Computed values

crystal	space group	functional	remark	top optical phonon [cm-1]
Mg2Pd4AuBi	R-3m	PET-OMat-S (machine-learned potential)	without LO-TO splitting	228
calcium tantalum oxide (CaTa2O6)	C2/m	MACE-MPA-0+D3(BJ) (machine-learned potential)	without LO-TO splitting	821
mercury zinc sulfide (Hg2Zn3S5)	Imm2	PBEsol	without LO-TO splitting	325
vanadium platinum nitride (V3PtN)	C2/m	PET-OMat-S (machine-learned potential)	without LO-TO splitting	640
Al2B4N5P	R3	PET-MAD-S 1.6+D3(BJ) (machine-learned potential)	without LO-TO splitting	1313
Ga6Te5Se	Cm	MACE-MPA-0+D3(BJ) (machine-learned potential)	without LO-TO splitting	256